| Crystal | Symmetry | Functional | Remark | Electronic density of states near the Fermi level (within about 0.2 eV) [states/eV per atom] | Spin polarization around the Fermi energy [%] | max. atomic spin moment m_s [Bohr magnetons] |
|---|---|---|---|---|---|---|
| hexagonal MnTaSe₂Te₂ | P6̄m2 | rVV10 | not the ground state | 0.704 | -16.46 | 2.806 |